According to hybrid DFT (HSE06), Cl_N in CaRhN [P4/mmm, no. 123] (1 out of 8) has a substitutional energy of 0.57 eV.
According to DFT (LDA), Zn_Au in LiAuP2 [C2/m, no. 12] (1 out of 12) (remark: doubtful: it includes the strain energy of another functional's geometry) has a substitutional energy of 0.49 eV.
At the DFT-PBEsol level, Ti_In (site 1 of 2) in YScInN3 [C2, no. 5] (1 out of 6) shows a substitutional energy of -3.31 eV.
According to DFT-PBEsol, Ge_Si (site 3 of 3) in Fe4TiSi3 [P4/mmm, no. 123] (1 out of 12) has a substitutional energy of 1.22 eV.
At the MACE-MPA-0 (machine-learned potential) level, As_O in scheelite-type hafnium germanate (1 out of 16) shows a substitutional energy of 7.70 eV.
At the r²SCAN+D3(BJ) level, W_Ba in rhombohedral Ba2BiTaO6 (1 out of 6) shows a substitutional energy of 7.31 eV.
At the DFT (LDA) level, P_B in Mn2B (dimanganese boride) [I4/mcm, no. 140] (1 out of 8) (remark: doubtful: it includes the strain energy of another functional's geometry) shows a substitutional energy of 0.51 eV.
At the DFT (r2SCAN) level, Zn substituting for Bi in Bi2O2Se [I4/mmm] (1 in 10) shows a substitutional energy of 0.85 eV.
According to SevenNet-l3i5 (machine-learned potential), Cu_Au in Ta2AuAl [Immm, no. 71] (1 out of 9) has a substitutional energy of 0.62 eV.
According to DFT (LDA), Bi_Te (site 2 of 5) in Ga3AlSeTe5 [Cm, no. 8] (1 out of 15) (remark: doubtful: it includes the strain energy of another functional's geometry) has a substitutional energy of 0.94 eV.
According to DFT (r2SCAN), Ni_Cr in CrPt5 [Amm2, no. 38] (1 out of 6) has a substitutional energy of 0.96 eV.
At the MACE-MPA-0 (machine-learned potential) level, Fe_Ru in YRuGa5 [P4/mmm, no. 123] (1 out of 4) shows a substitutional energy of 0.78 eV.